Computed values

crystal & case & method & d_W-C (new bond, final state) [Å] \\
\hline
α-cristobalite SiO2(101) with 4.9 single Si-OH groups per nm² & reaction O-WCl4* + AlMe3 → O-WMeCl3* + AlMe2Cl (ligand swap with a co-reactant; following O-H* + WCl5 → O-WCl4* + HCl; the grafted W is bonded to one O and one OH of the surface), 1.63 nm² supercell & r2SCAN+rVV10 & 2.08 \\